Simulation summary

PBE0-D4//rev-vdW-DF2 gives gaseous GaC5H15N2 in the saturated vapor over solid Ga2(NMe2)4(Me)2 (molecular solid with P21/c symmetry, 4-formula-unit primitive cell, idealized ordered version of a disordered crystal) (remark: the same calculation in rev-vdW-DF2 missed its lab check on differences between like compounds; melting and decomposition are ignored; this method overstates metal-organics' vapor pressures, on average over tenfold) a gas-phase mole fraction at the 1 Torr saturation temperature of 1.9e-07.
LAK on r2SCAN geometries predicts that an O atom (bonded to 1 In, 2 Ga and 1 Zn at 1.88 to 2.22 Å) in low-density non-crystalline InGaZnO$_{4}$ (mass density 5.24 g/cm³) (pristine structure from quench run 3) (remark: such values missed their lab check; a learned potential made the glass) has a ¹⁷O NMR quadrupolar coupling parameter C_Q of 2.06 MHz.
LAK on r2SCAN geometries gives a Ga atom (bonded to 4 O at 1.84 to 1.92 Å) in non-crystalline In–Ga–Zn oxide with [In]:[Ga]:[Zn] = 2:2:1 (pristine structure from quench run 7) (remark: such values missed their lab check; a learned potential made the glass) a ⁷¹Ga quadrupole coupling constant (C_Q) of -16.7 MHz.
ωB97M-V//ωB97X-D3(BJ) predicts that the breakup of the free ZnCl(OCH$_{2}$CF$_{3}$)⁻ ion into separated ZnCl and OCH$_{2}$CF$_{3}$⁻ fragments (remark: not checked against measurements) has a dissociation energy (T = 0 K) of 2.37 eV.
PBE0-D3(BJ)//ωB97X-D3(BJ) gives the gas-phase dissociative ionization e⁻ + Si2H5(NiPr2) → SiH3SiHN(CH(CH3)2)2 + H⁺ + 2 e⁻ (parent molecule: (diisopropylamino)disilane) (remark: not checked against measurements) a minimum energy thermochemically required for the reaction at 0 K of 17.05 eV.
harmonic transition-state theory on RPBE//rev-vdW-DF2 predicts that MoCl$_{5}$* → MoCl$_{4}$* + Cl* on Mo(110) precovered with 10.7 Si/nm² (surface cell area 1.12 nm²) (remark: an adsorbed state may be short-lived; it may split as it lands; no saddle, as the path falls straight to the products; may be too fast, as any rise to the separated fragments isn't counted) has a 200 °C forward rate constant, log10(k/s⁻¹) of 10.7, a 300 °C forward rate constant, log10(k/s⁻¹) of 10.9 and a 400 °C forward rate constant, log10(k/s⁻¹) of 11.1.
LAK + Boltzmann transport with a constant relaxation time gives B2 MgTl in Pm-3m (r2SCAN structure) (remark: the same calculation in r2SCAN missed its lab check on Hall coefficients for a constant mean free path) an ordinary low-field Hall coefficient R$_{H}$ at 295 K (negative for electrons) of -0.569 ×10⁻¹⁰ m³/C.
transition-state theory on rev-vdW-DF2//r2SCAN+rVV10 gives the reaction O-H* + BCl3 → O-BCl2* + HCl on amorphous Al$_{2}$O$_{3}$ with 7.2×10¹⁴ OH/cm² (1.11 nm² supercell, gas pressure 10 Pa) (remark: this method missed its lab check on sticking probabilities; a lower path may exist; includes a surface proton's move; one patch of a glass that a learned potential made; other bonds change too; the saddle may be that of another motion; the slab has a lower form; with estimated vibrations) a lg(r$_{net}$ / s⁻¹) per site, competing pathways excluded, T = 150 °C of 4.3, a lg(r$_{net}$ / s⁻¹) per site, competing pathways excluded, T = 250 °C of 4.3, a lg(r$_{net}$ / s⁻¹) per site, competing pathways excluded, T = 350 °C of 4.3 and a lg(r$_{net}$ / s⁻¹) per site, competing pathways excluded, T = 450 °C of 4.2.
HSE06 on r2SCAN geometries predicts that a Zn atom (bonded to 4 O; 2.45 Å from the defect) at interstitial H (charge -1; as H on metal; nearest metals Zn at 1.7 Å, In at 2.0 Å, Zn at 2.4 Å, Ga at 3.2 Å and In at 3.2 Å) in non-crystalline In–Ga–Zn oxide with [In]:[Ga]:[Zn] = 4:2:3 (remark: such values missed their lab check; a learned potential made the glass; usually not the lowest form at this charge) has a C_Q (e²qQ/h) of ⁶⁷Zn of 25.2 MHz.
HSE06 on r2SCAN geometries predicts that an In atom (bonded to 5 O at 2.00 to 2.33 Å) in non-crystalline In–Ga–Zn oxide with [In]:[Ga]:[Zn] = 3:1:2 (pristine structure from quench run 7) (remark: such values missed their lab check, which had only other elements; a learned potential made the glass) has a ¹¹⁵In nuclear quadrupole coupling constant (C_Q) of -329 MHz.
PBEsol ΔSCF on r2SCAN+rVV10 geometries gives an F atom (in F4Mo; bonded to Mo, and to Ti of the surface; one of 2 alike) of reacted MoF6 (split into F4Mo (on Si and Ti) and 2 × F (on Ti)) on bare C54-phase TiSi$_{2}$(001) (at a coverage of 0.64/nm²) (remark: not checked against measurements; the thin slab distorts; the surface is metastable, as it has a lower form; other products may be lower) a F 1s CLS vs. Mo-bonded F in gas-phase MoF$_{6}$ (WF of the adsorbate-free surface added) of -4.32 eV.
RPBE gives the interface between two C11b MoSi$_{2}$(110) slabs with an interlayer of 7.1 B atoms per nm² (stack order bottom → top, close-packed rows ∥) (remark: the same calculation in r2SCAN missed its lab check; an idealized interface; a lower structure may exist) a work of separation W$_{sep}$ at the weakest plane of 2.97 J/m^2.
DFT-r2SCAN predicts that V_O + F near the interface of a-HfO$_{2}$ on a-In$_{2}$O$_{3}$ (depth in a-In$_{2}$O$_{3}$ = 1.3 Å, relative to interface 1) (remark: one site in one model; a nearby site is lower; a lower state of another sort isn't counted; a lower structure may be missing; not checked against measurements) has an E$_{b}$(F) at E$_{F}$ = E$_{V}$ of a-In$_{2}$O$_{3}$ (vs. free F atom, E$_{b}$ > 0 means bound) of 3.42 eV, an energy gain on capture of a free F atom (positive if bound), Fermi level at the centre of the a-In$_{2}$O$_{3}$ gap of 3.98 eV and a detachment energy of fluorine as a free atom when the Fermi level lies at the conduction band edge of amorphous In$_{2}$O$_{3}$ of 4.54 eV.
RPBE ΔSCF on r2SCAN+rVV10 geometries gives a Zn atom (in C2H5Zn; bonded to C, and to 2 Ru of the surface) of reacted ZnEt2 (split into C2H5Zn (on Ru) and C2H5 (on Ru)) on bare RuAl(110) (coverage 1.00 per nm²) (remark: not checked against measurements; other products may be lower) a core-level Zn 2p3/2 binding-energy shift (relative to Zn bonded to 2 C in gaseous ZnEt2, after adding the adsorbate-free surface's work function) of -2.82 eV.
HSE06+rVV10 on r2SCAN+rVV10 geometries gives one Li atom on free-standing monolayer h-BN with a single B vacancy, at 2% biaxial tension (remark: not checked against measurements; leaving the opening costs more) a penetration barrier through the sheet from the landing site of 1.38 eV.
r2SCAN with HSE06 band edges gives substitutional tungsten on the zirconium site in ferroelectric orthorhombic ZrO$_{2}$ a zero-phonon transition energy for hole capture by the q = +1 defect of 3.13 eV, an E$_{rel}$ (h⁺ capture at q = +1) of 0.84 eV, an average phonon energy for hole capture in charge state +1 of 76 meV, a lower bound on the electron–phonon coupling strength (Huang–Rhys S) for hole capture at defect charge +1 of 11.0, a classical hole capture barrier (q = +1) of 1.56 eV and a full width at half maximum of the emission band at 300 K for hole capture at charge +1 of 0.63 eV.
TASK predicts that an O interstitial near the Al$_{2}$O$_{3}$/GaN(0001) interface (3.1 Å into the amorphous Al2O3 from interface 1, the Ga face, (0001), of GaN against Al2O3, bonded to 2 Al + 1 O at charge 0, bonded to 3 Al at charge -2) (remark: one site in one model; a metastable level in HSE06; the same calculation in HSE06 missed its lab check) has an E$_{t}$ − E$_{v}$ (0/-1), GaN of 0.44 eV and an E$_{t}$ − E$_{v}$ (-1/-2), GaN of 0.15 eV.
r2SCAN-D4//ωB97X-D3(BJ) gives the gas-phase dissociative electron attachment e⁻ + GaMe(SiMe3) → Ga(SiMe3)⁻ + CH3 (remark: not checked against measurements) a minimum energy thermochemically required for the reaction at 0 K of 1.19 eV.
B2GP-PLYP-D3(BJ)//ωB97X-D3(BJ) gives the gas-phase dissociation TaCl2(OEt) → TaCl2 + OEt (remark: not checked against measurements; a ground state's spin is unsure; a structure keeps a stray imaginary mode) an energy required to break the bond at T = 0 K of 5.21 eV.
ωB97M-V//r2SCAN+rVV10 predicts that the etch step (*Si)2SiF2 + HF(g) → (*Si)SiF3 + *SiH (HF breaking the Si-Si back bond; once the site has reacted with 1 HF) on Si(111), with one H on each top Si atom (1.15 nm² cell) (remark: r2SCAN+rVV10 missed its lab check on barriers) has an intrinsic barrier from the adsorbed state of 1.49 eV, a saddle-point energy relative to the separated reactants of 1.24 eV and a reverse barrier of 2.54 eV.
r2SCAN+rVV10 on rescaled r2SCAN geometries gives an interstitial sulfur atom in Cu-Al compound CuAl$_{2}$ in I4/mcm, no. 140 (1 bar S$_{2}$ atmosphere, in the absence of compound formation) (remark: not checked against measurements; beyond the dilute limit, so only a formal value) a log10 of the sulfur solubility (atoms per host atom) at 100 °C of -1.2.
r2SCAN+rVV10 predicts that the reaction ZnCl2(THF)* + 2 H* (on O) → Zn vacancy holding 2 H + ZnCl2(THF)(g) at a top Zn atom (originally bonded to 3 O) on clean (10$\bar{1}$0) facet of wurtzite-structure ZnO (1.34 nm² surface cell) (remark: not checked against measurements; a state may be metastable) has an energy to desorb the etch product of 3.28 eV.
r2SCAN+rVV10 gives NH3 adsorbed on a full inhibitor layer of acetic acid (bound by AcOH → C2H3O2* + ½ H2; 7.4 per nm²) on clean W(110) (1.48 nm² supercell) (remark: this method missed its lab check on layers' densities and losses) an energy of molecular adsorption, with negative values meaning bound of -0.20 eV.
scalar-relativistic r2SCAN predicts that an isolated K⁰–Kr⁰ atom pair (energetically lowest electronic state obtained) has an energy of the next electron configuration found above the lowest at 0.45 Å separation of 0.88 eV, an energy of the next electron configuration found above the lowest at 0.6 Å separation of 0.22 eV, an energy of the next electron configuration found above the lowest at 0.9 Å separation of 0.33 eV, an energy of the next electron configuration found above the lowest at 1 Å separation of 0.89 eV, an energy of the next electron configuration found above the lowest at 1.1 Å separation of 0.39 eV and an energy of the next electron configuration found above the lowest at 1.2 Å separation of 0.24 eV.
DFT-r2SCAN predicts that interstitial Na in monoclinic HfO2 in P21/c has a sodium Bader net charge at a total defect charge of +1 of 0.82 e.
HSE06 on r2SCAN geometries gives an O atom (bonded to 1 Ga and 2 Zn; 3.69 Å from the defect) at an O vacancy holding two H (charge +2; as one H on metal and a hydroxyl; the missing O was bonded to 2 Ga and 1 Zn; nearest metals Ga at 1.7 Å, Ga at 2.1 Å, Zn at 2.2 Å, Zn at 3.3 Å and Zn at 3.5 Å) in amorphous Ga-Zn-O with Ga:Zn = 1:1 (remark: such values missed their lab check; a learned potential made the glass) a ¹⁷O NMR quadrupolar coupling parameter C_Q of 4.99 MHz.
rev-vdW-DF2 with HSE06 band edges gives Mg on Zn's site in ZnTe in F-43m (with the pure elements as reservoirs) (remark: not checked against measurements) a formation energy ΔE$_{f}$ with the Fermi level at the center of the bandgap of -0.70 eV and a most stable charge state with the Fermi level at midgap of 0.00 e.
ωB97M-V/C-PCM//B3LYP-D4 with no outer waters predicts that the aqueous equilibrium [Co(H2O)6]²⁺ + C3H6NO2⁻ ⇌ [Co(C3H6NO2)(H2O)4]⁺ + 2 H2O (ligand, in any protonation state: L-alaninate) (remark: the same calculation in ωB97M-V/SMD missed its lab check) has a common logarithm of the equilibrium binding constant at 25 °C of 17.4.
DFT-HSE06 predicts that an interstitial phosphorus atom in 4H-SiC in P6$_{3}$mc, no. 186 (at the energy minimum of the migration path) (remark: a rival form or path lies close; not checked against measurements) has a relaxation volume at charge +3, Fermi level at the top of the valence band of 23.8 Å^3 and a relaxation volume of the defect with charge +3, electron chemical potential at the CBM of 25.0 Å^3.
a collision-limit estimate on ωB97M(2)//PBE0-D3(BJ) predicts that the gas-phase reaction Cu(hfac)2 → Cu(hfac) + hfac (hfac: hexafluoroacetylacetonato) (remark: not checked against measurements) has a log10(k∞,max/s⁻¹) at 200 °C of -10.4, a log10(k∞,max/s⁻¹) at 300 °C of -4.8 and a log10(k∞,max/s⁻¹) at 400 °C of -0.9.
transition-state theory on r2SCAN+rVV10 predicts that MoOCl4 adsorbed on a full inhibitor layer of pyridine (bound by pyridine → C5H4N* + ½ H2; 4.5 per nm²), less one molecule per cell, on clean (100) surface of TiN (1.78 nm² supercell, gas pressure 10 Pa) (remark: not checked against measurements; with estimated vibrations) has a log₁₀ of the equilibrium fractional surface coverage of the undissociated molecule at 400 °C, reactions excluded of 0.0.
RPBE gives H at the (11-21)[1-100] symmetric tilt grain boundary in hcp Ru (one solute atom per 0.84 nm²) (remark: only its sign in r2SCAN was checked against measurements) a Rice-Wang embrittlement energy per solute atom, signed negative for embrittlers and positive for cohesion enhancers, solute at its lowest-energy site on either fracture surface of -0.94 eV.